Simulation summary

Formula, Space group, Theory, E_f [eV per atom]
hexagonal CsF6Pa, P63/mmc, DFT-r2SCAN, -3.83
MoSi2-type Hf2Cu, I4/mmm, DFT-r2SCAN, -0.15
orthorhombic K2S3Ti, Amm2, DFT-r2SCAN, -1.56
CuHgAlI6, C2, r2SCAN+rVV10, -0.47
K3Ag2O4, C2/m, DFT-r2SCAN, -0.88
monoclinic CsF3Fe, C2/m, r2SCAN+rVV10, -2.70
tetragonal AgF4Rh, P-421m, r2SCAN+rVV10, -1.50
Fe4Co5Ga, R-3m, DFT-r2SCAN, -0.24